DFT results

trigonal ordered ZrS0.2Se1.8 [P3m1, No. 156] by HSE06+D3(BJ) -> theoretical smallest direct gap 1.686 eV
rhombohedral Al2GaB2P5 [R3m, No. 160], lattice parameters set to GaAl2B2As5 values by evGW0@r²SCAN -> theoretical smallest direct gap 1.708 eV, median energy of the optical transitions 5.630 eV